Ti3Fe (Cmcm, No. 63), neutral titanium vacancy (VTi) (14-fold site), 24-atom cell, Fe-rich growth conditions by PET-OMat-S (machine-learned potential) => E_f 2.09 eV
α-Rb2Te (Pnma), (010) surface, 8.2 Å film by DFT-r2SCAN => ionization potential (IP) 3.45 eV [lab value: Rb2Te (phase not stated): ionisation energy = 3.7 eV (photoemission threshold)]
Bi3SbGa2Te9 (Cm), sheet, 1 layer by DFT-r2SCAN (remark: doubtful) => ionization potential (IP) 5.10 eV
ScZr2InN (P4/mmm, No. 123), neutral scandium vacancy (VSc), calculated in a cell of 30 atoms by DFT-r2SCAN => electronic density of states near the Fermi level (within about 0.4 eV) 0.577 states/eV per atom